Simulation summary

[PBEsol+D3(BJ)] tetragonal MgAg₂I₄ (space group I4̄2m, No. 121): atomic volume = 33.5 Å^3/atom
[vdW-DF-C09] rhombohedral MnPdS₂ (space group R3̄m, No. 166), (101̄0) surface plane, 3.6 Å film (remark: doubtful: it includes the strain energy of another functional's geometry): specific surface energy = 1.18 J m-2
[r2SCAN+rVV10] L10 NiFe (space group P4/mmm), Pb substituting for Fe, 1 in 16 (remark: doubtful): total magnetic moment per cell = 53.26 Bohr magnetons
[mTASK] monoclinic Rb₂HOCl (space group P2₁/m, No. 11), (010) surface plane, 6.6 Å film: valence band maximum below the vacuum level = 4.17 eV
[HSE06 hybrid DFT] rhombohedral Y₃Tl (space group R3̄m, No. 166), Sn(Tl) center, under +0.75% of biaxial strain in the (111) plane, 1 in 9: density of states within about 0.4 eV of the Fermi energy = 1.141 states/eV per atom
[r2SCAN+SOC] Ge5Si (space group P21), Al substituting for Ge (site 2 of 5), 1 in 20 (remark: doubtful: it includes the strain energy of another functional's geometry): ΔE_sub = 0.41 eV
[DFT (PBEsol)] Mg2Zn3Ga4 (space group Fmmm), (110) surface, 6.6 Å film (remark: doubtful: the cells may differ in a second way, such as a distortion that only some of them made, so their differences needn't come from the stated change): electron work function = 4.16 eV
[r2SCAN meta-GGA] MgZrTiO5 (space group Cmc21), N substituting for O (site 5 of 5), 5% N: total magnetic moment per cell = 1 Bohr magnetons, largest single-site spin moment (m_max) = 0.664 Bohr magnetons